Simulation summary

r²SCAN ΔSCF run on amorphous In-Ga-O with In:Ga = 1:2, Ga atom (with a share of the trapped electrons; neighbours O at 1.84, 1.89 and 1.94 Å; nearest metal In at 2.74 Å; 1.8 Å from the defect) at an O vacancy (charge 0; the missing O was bonded to 2 In and 1 Ga; nearest metals In at 1.8 Å, Ga at 1.8 Å, In at 2.5 Å, Ga at 3.6 Å and Ga at 3.6 Å) (remark: not checked against measurements; a learned potential made the glass) finished: core-level Ga 2p binding-energy shift (relative to its element's mean in the defect-free film) = -0.49 eV
LAK ΔSCF on r²SCAN geometries run on amorphous Ga-Zn oxide (Ga:Zn = 5:1), Ga atom (with a share of the trapped electrons; neighbours O at 1.87, 1.89 and 1.91 Å; nearest metal Ga at 2.42 Å; 1.61 Å from the defect) at an O vacancy holding one H (charge -1; as H on metal; the missing O was bonded to 2 Ga and 1 Zn; nearest metals Ga at 1.6 Å, Ga at 1.6 Å, Zn at 2.3 Å, Ga at 2.9 Å and Ga at 3.1 Å) (remark: not checked against measurements; a learned potential made the glass; metals trap two of the electrons; without the cell's charged background, about 0.2 eV higher per unit of positive charge) finished: core-level Ga 2p binding-energy shift (relative to its element's mean in the defect-free film) = -0.68 eV
HSE06 ΔSCF on r²SCAN geometries run on amorphous In-Ga oxide (In:Ga = 1:5), Ga atom (neighbours O at 1.84, 1.85, 1.90 and 2.28 Å; H at 1.59 Å; nearest metal Ga at 2.99 Å; 1.59 Å from the defect) at an O vacancy holding one H (charge +1; as H on metal; the missing O was bonded to 3 Ga; nearest metals Ga at 1.8 Å, Ga at 2.0 Å, Ga at 2.1 Å, Ga at 3.1 Å and Ga at 3.6 Å) (remark: not checked against measurements; a learned potential made the glass; without the cell's charged background, about 0.2 eV higher per unit of positive charge) finished: core-level Ga 2p binding-energy shift (relative to its element's mean in the defect-free film) = -0.44 eV